First-principles data

| compound | symmetry | functional | remark | net moment [μB per atom] |
|---|---|---|---|---|
| Au$_{5}$BiNi$_{2}$O$_{12}$ | Cm, #8 | r²SCAN+U | the magnetic order is undecided | 0.1 |